When a (001) slab of Nb3B2 (P4/mbm, tetragonal) is calculated with r2SCAN, the surface energy per unit area is 3.5 J/m2.

We ran r2SCAN on Ru8Zn2Bi6O27 (C2, monoclinic) and found that its calculated VBM–CBM gap is 0.0 eV.